DFT results

| Crystal | Space group | Case | expt. | Functional | Remark | Result |
|---|---|---|---|---|---|---|
| wurtzite GaN | P63mc | -1% biaxial strain in the (10-10) plane | - | Tersoff (force field) | - | energy relative to the unstrained cell 2.636 meV/atom; mean in-plane stress, positive in tension -3.768 GPa |
| hexagonal CaAuAs | P-6m2 | - | - | HSE06 | - | volume 22.9 Å³/atom |
| tetragonal WNi2Au | P4/mmm | at the lattice parameters of WNi2Cu | - | PBEsol | - | calculated band gap 0.00 eV |
| orthorhombic RbO2Cl | Cmcm | - | - | PBEsol+D3(BJ) | - | static dielectric constant 6.8 |
| orthorhombic TaVNi6 | Cmmm | - | - | AM05 | - | density of states within about 0.2 eV of the Fermi level 0.559 states/eV per atom |
| rhombohedral BeBiO3 | R3 | - | - | r2SCAN | - | volume 12.4 Å³/atom |
| SnAu2InSb2 | P-4m2 | - | - | PBEsol | without LO-TO splitting | highest zone-center phonon frequency 134 cm-1 |
| rhombohedral SbSeBr | R3m | - | - | rev-vdW-DF2 | - | formation energy -0.54 eV/atom |
| orthorhombic MgS2 | Pnnm | - | - | HSE06 | - | calculated band gap 3.10 eV |
| rhombohedral SnS2 | R-3m | -0.8% biaxial strain parallel to (0001) | unstrained SnS2 (2H, P-3m1): band gap 2.2 eV (indirect) | HSE06+D3(BJ) | - | calculated band gap 2.26 eV |
| rhombohedral SrLa2ZrO6 | R-3 | - | - | r2SCAN+rVV10 | - | mean electron effective mass 0.60 m_e |
| Co3NiSi8 | Pm-3m | +1.5% biaxial strain in the (110) plane | - | HISS | - | density of states within about 0.4 eV of the Fermi level 0.237 states/eV per atom; energy relative to the unstrained cell 4.172 meV/atom; mean in-plane stress, positive in tension 3.917 GPa |